DFT results

crystal	system	functional	remark	initial-state O 1s binding-energy shift (relative to its element's mean in the defect-free film) [eV]	initial-state O 1s binding-energy shift (relative to the same atom without the defect) [eV]
a-InGaZnO4 obtained at a quenching rate of 270 K ps⁻¹	O atom (bonded to 1 In, 1 Ga and 1 Zn; 3.57 Å from the defect) at an O vacancy (charge +2; the missing O was bonded to 2 In and 1 Ga; nearest metals In at 2.6 Å, In at 2.6 Å, Zn at 2.8 Å, In at 2.9 Å and Ga at 3.1 Å)	r2SCAN	not checked against measurements; a learned potential made the glass; without the cell's charged background, about 0.2 eV higher per unit of positive charge; with the core hole its sign may differ	0.56	0.32